Formula; Space group; Method; Remark; Result; experiment
Ba2SeI2; Ibam; optB86b-vdW; -; calculated band gap 2.51 eV; -
cubic diamond (carbon); -; GW (G0W0@PBE); -; calculated band gap 5.53 eV; band gap 5.5 eV (diamond, 300 K)
monoclinic Pt8CoFe3; P2/m, #10; EAM (force field); not the ground state; min. optical phonon freq. at Γ (imag. as negative) 56.14 cm-1; -
trigonal divanadium nitride; P-3m1, #164; PET-OMat-S (machine-learned potential); without LO-TO splitting; highest optical phonon frequency at Γ 611 cm-1; -